According to PBEsol + Landauer transport, the F interstitial at the Σ5 (210)[001] symmetric tilt GB of CsCl-structured RuAl (with 2.51 solute atoms per square nanometre) (remark: the same calculation in r2SCAN missed its lab check on pure metals' clean boundaries; the solute changed the boundary's structure; may not be converged) has a ΔγGB (specific resistance change from the clean GB) of 0.17 fΩ m², an area-normalized resistance of 1.87 fΩ m², a mean reflection coefficient for electrons of 71.5 % and a Landauer conductance divided by cross-sectional area of 0.3826 ×10¹⁵ S/m².

According to LAK + Landauer transport, P at the Σ3 (111)[1-10] symmetric tilt grain boundary (coherent twin) in fcc Rh (substituting for Rh, 3.2 solute atoms per nm²) (remark: the same calculation in r2SCAN missed its lab check on pure metals' clean boundaries; may not be converged) has a ΔγGB (specific resistance change from the clean GB) of 0.222 fΩ m², an area-normalized resistance of 0.290 fΩ m², a mean reflection coefficient for electrons of 39.3 % and a Landauer conductance divided by cross-sectional area of 1.357 ×10¹⁵ S/m².

According to PBEsol + Landauer transport, Ti at the Σ9 (221)[1-10] symmetric tilt grain boundary in fcc Cu (substituting for Cu, 5.21 solute atoms per nm²) (remark: the same calculation in r2SCAN missed its lab check on pure metals' clean boundaries; the solute changed the boundary's structure; may not be converged) has a ΔγGB (specific resistance change from the clean GB) of 0.313 fΩ m², an area-normalized resistance of 0.559 fΩ m², a mean reflection coefficient for electrons of 39.0 % and a Landauer conductance divided by cross-sectional area of 0.6965 ×10¹⁵ S/m².

According to r2SCAN + Landauer transport, Zn at the (10-13)[1-210] symmetric tilt grain boundary in hcp Ru (substitutional (Ru replaced), solute loading 4.5 atoms per nm²) (remark: this method missed its lab check on pure metals' clean boundaries; may not be converged) has a ΔγGB (specific resistance change from the clean GB) of 0.244 fΩ m², an area-normalized resistance of 0.562 fΩ m², a mean reflection coefficient for electrons of 49.7 % and a Landauer conductance divided by cross-sectional area of 0.8846 ×10¹⁵ S/m².

At the PBEsol + Landauer transport level, Al_Ni at the asymmetric Σ75 (3 -4 0)/(2 -11 10) GB (θ = 52.2°) in CsCl-structured NiAl (1.63 antisite defects per nm², lowest-energy structure found) (remark: the same calculation in r2SCAN missed its lab check on pure metals' clean boundaries; includes any change in the boundary's own structure; a lower structure may exist; may not be converged) shows a ΔγGB (specific resistance change from the clean GB) of -0.003 fΩ m².

At the LAK + Landauer transport level, interstitial C at the asymmetric 33.6° grain boundary (-2 -13 5)/(-3 -3 2) (Σ33) in bcc Mo (site ranked 48 of 76 from the most stable by a learned potential, 0.72 solute atoms per nm²) (remark: the same calculation in r2SCAN missed its lab check on pure metals' clean boundaries) shows a ΔγGB (specific resistance change from the clean GB) of 0.083 fΩ m², an area-normalized resistance of 0.970 fΩ m², a R̄ (incident from (-2 -13 5) grain) of 53.4 %, a R̄ (incident from (-3 -3 2) grain) of 53.0 % and a Landauer conductance divided by cross-sectional area of 0.5488 ×10¹⁵ S/m².

According to LAK + Landauer transport, O at the Σ7(321)[-111] symmetric tilt GB in bcc W (interstitial solute, N/A = 5.32 nm⁻²) (remark: the same calculation in r2SCAN missed its lab check on pure metals' clean boundaries; the solute changed the boundary's structure; may not be converged) has a ΔγGB (specific resistance change from the clean GB) of 0.77 fΩ m², an area-normalized resistance of 2.15 fΩ m², a mean reflection coefficient for electrons of 60.9 % and a Landauer conductance divided by cross-sectional area of 0.2836 ×10¹⁵ S/m².

According to r2SCAN + Landauer transport, Sc substituting for Al at the Σ3 (112)[1-10] symmetric tilt grain boundary in L12 Al3Sc (with 1.22 solute atoms per square nanometre) (remark: this method missed its lab check on pure metals' clean boundaries; may not be converged) has a ΔγGB (specific resistance change from the clean GB) of 0.040 fΩ m², an area-normalized resistance of 1.82 fΩ m², a mean reflection coefficient for electrons of 50.5 % and a Landauer conductance divided by cross-sectional area of 0.2783 ×10¹⁵ S/m².

According to PBEsol + SOC + Landauer transport, Al segregated at the fcc Ir Σ5 (310)[001] symmetric tilt GB (substitutional (Ir replaced), solute loading 4.28 atoms per nm²) (remark: the same calculation in r2SCAN missed its lab check on pure metals' clean boundaries; may not be converged) has a ΔγGB (specific resistance change from the clean GB) of 0.202 fΩ m², an area-normalized resistance of 1.03 fΩ m², a mean reflection coefficient for electrons of 66.7 % and a Landauer conductance divided by cross-sectional area of 0.6491 ×10¹⁵ S/m².

At the r2SCAN + Landauer transport level, Co substituting for Si at the asymmetric 61.9° grain boundary (1 -5 5)/(-7 -1 1) (Σ17) in fluorite CoSi2 (7.93 antisite defects per nm², lowest-energy structure found) (remark: this method missed its lab check on pure metals' clean boundaries; includes any change in the boundary's own structure; a lower structure may exist; without spin, though a magnetic state lies lower; may not be converged) shows a ΔγGB (specific resistance change from the clean GB) of 0.44 fΩ m².

At the LAK + Landauer transport level, N_i at the (131) twin boundary in TiSi2 (C54) (1.37 solute atoms per nm², with a the shortest axis and c the longest) (remark: the same calculation in r2SCAN missed its lab check on pure metals' clean boundaries; may not be converged) shows a ΔγGB (specific resistance change from the clean GB) of -0.090 fΩ m², an area-normalized resistance of 1.81 fΩ m², a mean reflection coefficient for electrons of 53.2 % and a Landauer conductance divided by cross-sectional area of 0.2935 ×10¹⁵ S/m².

According to r2SCAN + Landauer transport, interstitial O solute at the (111) twin interface in NiSi with the MnP structure (with 2.63 solute atoms per square nanometre) (remark: this method missed its lab check on pure metals' clean boundaries; may not be converged) has a ΔγGB (specific resistance change from the clean GB) of 0.3 fΩ m², an area-normalized resistance of 1.85 fΩ m², a mean reflection coefficient for electrons of 53.1 % and a Landauer conductance divided by cross-sectional area of 0.2871 ×10¹⁵ S/m².